Calculated properties

Calculations on rutile ZnF2 [P42/mnm] (-1.5% uniaxial strain along [001]) with GW (G0W0@PBE) yield a theoretical smallest direct gap of 7.039 eV. In the lab, unstrained ZnF2 (P42/mnm) shows a band gap of 7.0 eV.